Simulation summary

When a Li substitutional on In (LiIn) in ZnInGaO$_4$ (R3m) is calculated with DFT-HSE06, the zero-phonon line (ZPL) for electron capture at q = -1 is 1.90 eV, the lattice relaxation energy for electron capture by the -1 charge state is 1.12 eV, the mean phonon energy of the q → q − 1 electron-capture transition with q = -1 is 44 meV, the S (Huang–Rhys, lower bound) for e⁻ capture at q = -1 is 25.5, the classical barrier for nonradiative electron capture in the -1 charge state is 0.13 eV and the PL peak position for radiative electron capture by the -1 charge state is 0.77 eV.
When the B–P complex (BSi–PSi) in α-quartz SiO$_2$ (charge +1, spin 1/2, about C1 symmetry, nucleus: P with 4 O at 1.51 to 1.54 Å, part of the defect, 3.87 Å from the atom with the most spin) is calculated with DFT-HSE06, the Voronoi atomic spin population ρ is 0.000 electrons.